Calculated properties

Within hybrid DFT (HSE06), interstitial H near the interface of SiO2 on Si(111) (5.2 Å into the amorphous SiO2 from interface 1, bonded to 1 H at charge +1, bonded to 1 H at charge -1) (remark: one site in one model; its rebonding leaves an atom further out short of a bond; the defect moves or rebonds away from this site; this method missed its lab check) is found to have an offset ΔQ of the potential energy minima in the configuration coordinate diagram, 0/-1 of 2.8 amu^½ Å. An O atom (neighbours In at 2.11 Å (which has 6 O), In at 2.20 Å (5 O), In at 2.24 Å (5 O), In at 2.29 Å (6 O)) in amorphous ternary oxide containing indium and gallium in a mole ratio of 1 to 2 (defect-free, melt-quenched sample 2, broadened by 1 eV, energy scale aligned to the experimental peak of ZnO) was studied in r2SCAN with a full core hole (remark: such values missed their lab check; a learned potential made the glass), where its leading-edge position of the O K-edge XAS at σ_abs = 0.25 Mb equals 531.44 eV, its spectral centroid E_c of the oxygen K-edge absorption in the range 528 to 548 eV equals 538.31 eV, its O K-edge XAS peak position (1st of 4 peaks) equals 532.9 eV, its position of the 2nd of 4 oxygen K-edge absorption peaks equals 535.8 eV, its photon energy at the 3rd of 4 O K-edge absorption maxima equals 539.6 eV and its position of the 4th of 4 absorption peaks at the O K edge equals 544.7 eV. Within ωB97M-V//ωB97X-D3(BJ), the product complex of the gas-phase protolysis Cu(iPr-amd) + H2O2 → Cu(OOH) + HiPr-amd (singlet; HiPr-amd: N,N'-diisopropylacetamidine, iPr-amd: N,N'-diisopropylacetamidinate) (remark: not checked against measurements) is found to have a H − H(separated reactants) at 298 K of -159.2 kJ mol⁻¹. Within ωB97M-V/SMD//B3LYP-D4, the NH₃-aided breaking of the Si-Si bond by H2O under aqueous conditions in silicon modeled as the cluster SiH₂F-SiH₃ (3 extra explicit H2O, [etchant] = 1 M, associative alternative to the lowest pathway found) (remark: this method missed its lab check) is found to have a largest free energy barrier at 25 °C measured from the reactants or any preceding minimum of 44.0 kJ mol⁻¹. Within DFT (r2SCAN), near-interfacial V_O in a stack of nitrided SiO₂ on the polar basal planes of 4H-SiC (depth 2.0 Å in a-SiO₂ from interface 1, Si-face 4H-SiC(0001)/nitrided SiO₂, site bound to 2 Si) (remark: one site in one model; shallow levels aren't counted; the carrier is trapped on other atoms nearby; its rebonding leaves an atom further out short of a bond) is found to have a stable charge state for E_F at the 4H-SiC conduction band minimum of 0.00 e. a onefold-coordinated O atom bonded to a single Si near the interface of amorphous SiO₂ on monolayer MoS₂ (1.6 Å into the amorphous SiO2 from interface 1, total charge 0, reaction: O-H + H′2 → O-H′ + HH′) was studied in r2SCAN+rVV10 + harmonic transition-state theory (remark: one path at one site in one model; only H's modes are counted; no tunnelling; the same calculation in HSE06 missed its lab check), where its k_H/k_D for the forward reaction at 125 °C equals 3.0, its k_H/k_D for the forward reaction at 400 °C equals 2.7, its reverse H/D kinetic isotope effect at 125 °C equals 3.0 and its reverse H/D kinetic isotope effect at 400 °C equals 2.7. the elementary step Al(CH₃)₂Cl* → Al(CH₃)Cl* + CH₃* on the Al/Rh termination of RhAl(110) in the presence of 15.8 preadsorbed Rh atoms/nm² (simulation cell of 1.01 nm² in the surface plane) was studied in harmonic transition-state theory on rev-vdW-DF2 (remark: this method missed its lab check on clean surfaces' barriers; an adsorbed state may be short-lived; it may split as it lands; no saddle, as the path falls straight to the products; may be too fast, as any rise to the separated fragments isn't counted), where its lg(k_fwd/s⁻¹) at 200 °C equals 13.0, its lg(k_fwd/s⁻¹) at 300 °C equals 12.9 and its lg(k_fwd/s⁻¹) at 400 °C equals 12.8. Within G0W0@ωB97X-D3(BJ)//ωB97X-D3(BJ), gaseous TiCl3(O2CH) (name: trichloro(formato)titanium) (remark: not checked against measurements) is found to have a binding energy of occupied level 1, counted from the highest, with levels of like energy grouped of 11.5 eV, a binding energy of occupied level 2, counted from the highest, with levels of like energy grouped of 11.7 eV, a binding energy of occupied level 3, counted from the highest, with levels of like energy grouped of 12.2 eV, a binding energy of occupied level 4, counted from the highest, with levels of like energy grouped of 12.4 eV, a binding energy of occupied level 5, counted from the highest, with levels of like energy grouped of 12.7 eV and a binding energy of occupied level 6, counted from the highest, with levels of like energy grouped of 12.9 eV. A C atom (bonded to H and 2 C, and to Si of the surface; one of 2 alike) of intact adsorbed phenol on bare (100)-oriented silicon surface with asymmetric dimers in a primitive (2×2) pattern (coverage 0.85 × 10¹⁴ cm⁻²) was studied in HSE06 ΔSCF on r2SCAN+rVV10 geometries, where its BE(C 1s) relative to E_vac of the surface prior to adsorption (single-line experimental calibration) equals 289.39 eV. the reaction Rh(EtCp)(cod)* + O* → Rh(cod)* + cyclo[C(CH2CH3)CH(O)CHCHCH]* on Rh(100) (cod: 1,5-cyclooctadiene) was studied in rev-vdW-DF2 (remark: this method puts whole depositions too far uphill; an adsorbed state has a lower form, perhaps behind a barrier), where its Δ_rE for separately adsorbed species equals -1.83 eV. An O atom (bonded to 1 In and 2 Ga; 3.83 Å from the defect) at interstitial H (charge -1; as a hydroxyl; nearest metals Ga at 2.5 Å, In at 2.7 Å, In at 3.0 Å, Ga at 3.1 Å and Zn at 3.1 Å) in amorphous InGaZnO_x (In/Ga/Zn molar ratio 1/2/1) was studied in LAK on r2SCAN geometries (remark: such values missed their lab check; a learned potential made the glass; it may ionize in a larger cell; metals trap two of the electrons, and in HSE06 such forms are almost never as stable as charge +1), where its ¹⁷O quadrupolar coupling constant C_Q equals 4.86 MHz. An O atom (neighbours Ga at 1.80 Å (which has 4 O), Ga at 1.89 Å (3 O), Zn at 1.93 Å (4 O); 2.68 Å from the defect) at interstitial H (charge -1; as H on metal; nearest metals Ga at 1.6 Å, Ga at 3.3 Å, Ga at 3.4 Å, Ga at 3.5 Å and Ga at 3.5 Å) in amorphous Ga-Zn oxide (Ga:Zn = 2:1) was studied in r2SCAN ΔSCF (remark: not checked against measurements; a learned potential made the glass; usually not the lowest form at this charge; without the cell's charged background, about 0.2 eV higher per unit of positive charge), where its O 1s BE shift vs. mean O BE of the defect-free film equals 0.07 eV. a single Zn atom adsorbed at a close-packed step of Al(100) was studied in transition-state theory on PBEsol with r2SCAN+rVV10's prefactor (remark: the same calculation in r2SCAN+rVV10 missed its lab check on barriers), where its ledge-diffusion hop rate per path along the step bottom at 25 °C equals 2.5e+06 s⁻¹, its ledge-diffusion hop rate per path along the step bottom at 100 °C equals 4.5e+07 s⁻¹, its ledge-diffusion hop rate per path along the step bottom at 250 °C equals 1.2e+09 s⁻¹ and its ledge-diffusion hop rate per path along the step bottom at 400 °C equals 7.7e+09 s⁻¹. Within DFT (r2SCAN), (101̄0) cleavage with Cu replacing Ta atoms at the fracture plane in TaN (P6̄m2, #187) (WC-type structure, 2.95 Cu per nm² or 1 per 4 primitive cells of the plane, neutral cell, cut between atomic planes 1.70 Å apart, with N outermost on one side and Ta on the other, with Cu on the relaxed surface after cleaving) (remark: r2SCAN probably overstates the clean faces' magnetism; the clean faces are a reconstruction, which may need heat to form) is found to have a vacuum work function (of the face with Cu, on the side cut with Ta outermost) of 4.56 eV. Within hybrid DFT (HSE06), the (C_{Si} + B_{Si}) complex in 4H-SiC (P6₃mc, #186) (4H polytype, charge 0, spin 1/2, on the quasi-cubic site of Si and the quasi-cubic site of Si, about C1 symmetry, nucleus: Si with 4 C at 1.86 to 1.92 Å, 1.92 Å from the atom with the most spin) (remark: the isotropic part lacks core polarization) is found to have an A_iso(²⁹Si) of 31.1 MHz and an axial component b of the ²⁹Si hyperfine tensor (A∥ = a + 2b) of 1.42 MHz. An S atom (bonded to 2 H, and to Hf of the surface) of intact adsorbed H2S on am-HfO₂ with a surface F concentration of 6.7 at./nm² (coverage 0.84 × 10¹⁴ cm⁻²) was studied in r2SCAN+rVV10 (remark: one small patch, and a learned potential made the glass; the surface is metastable, as it has a lower form), where its minimum S–H bond length equals 1.34 Å, its maximum S–H bond length equals 1.35 Å, its d(S–Hf_surf) equals 2.80 Å and its vertical offset Δz from the highest non-H atom of the pre-adsorption surface equals 0.0 Å.